According to DFT-r2SCAN, a (3 1 0)-oriented surface of Ag3HfTe4 (P-43m, cubic) has a γ_surf of 0.35 J/m2.

According to DFT-r2SCAN, a (1 0 0)-oriented surface of Ca4Ni2RuC5 (C2, monoclinic) (treated as non-magnetic) has a γ_surf of 1.08 J/m2.